First-principles data

V_O near the orthorhombic Hf$_{0.5}$Zr$_{0.5}$O$_2$(100)/amorphous SiO$_2$ interface (5.7 Å from interface 2 on the o-Hf$_{0.5}$Zr$_{0.5}$O$_2$ side, site with 2 Hf and 1 Zr neighbours) was studied in TASK (remark: one site in one model; the defect moves or rebonds away from this site; the same calculation in HSE06 missed its lab check), where its (+2/0) charge transition level above the VBM of orthorhombic Hf$_{0.5}$Zr$_{0.5}$O$_2$ equals 4.19 eV.